Calculated properties

Zr$_3$CuAuIn in Pmma, superlattice, 2/2 stacking
functional: PET-MAD-S 1.6 (machine-learned potential)
bulk modulus: 99 GPa

CsPbAs in R3m
functional: PET-OMAD-S (machine-learned potential)
bulk modulus: 23 GPa

HfNbSeSTe2 in P3m1, 1 + 1 superlattice
functional: rVV10
bulk modulus: 34 GPa

Pb$_2$CdSnS$_4$ in P2/m
functional: MACE-MPA-0 (machine-learned potential)
bulk modulus: 53 GPa

LuScMn2Ru2Si2Ge2 in P2, 2 + 2 superlattice
functional: MACE-MPA-0 (machine-learned potential)
bulk modulus: 136 GPa

U2BiSbTe2 in P-4m2, 1 + 1 superlattice
functional: MACE-MPA-0 (machine-learned potential)
bulk modulus: 59 GPa

Mo$_2$Pd$_3$Au$_3$ in Pmmm, superlattice, 1/1 stacking
functional: EAM (force field)
bulk modulus: 154 GPa

Ru4SiGe in P21/c, 2 + 2 superlattice
functional: DFT (PBEsol)
bulk modulus: 273 GPa

YRhIn2 in Cmcm
functional: PET-OMat-S (machine-learned potential)
bulk modulus: 87 GPa

CdTiAlGa in Pmmm, 3 + 3 superlattice
functional: DFT (PBEsol)
bulk modulus: 106 GPa

Co$_4$NiPt in Pmn2$_1$, superlattice, 2/2 stacking
functional: SevenNet-0 (machine-learned potential)
bulk modulus: 200 GPa

Ca$_2$MgBeSb$_2$H$_2$ in P3m1, superlattice, 1/1 stacking
functional: PET-MAD-S 1.6 (machine-learned potential)
bulk modulus: 44 GPa

NiAuAg2 in R3m
functional: MACE-MPA-0 (machine-learned potential)
bulk modulus: 105 GPa

MnCoFe$_2$ in P4/mmm, superlattice, 1/1 stacking
functional: PET-OMat-S (machine-learned potential)
bulk modulus: 196 GPa

BaSrFe$_2$Co$_2$P$_4$ in C222, superlattice, 1/1 stacking
functional: MACE-MPA-0 (machine-learned potential)
bulk modulus: 83 GPa

Ni$_4$Au in Immm
functional: MACE-MPA-0 (machine-learned potential)
bulk modulus: 178 GPa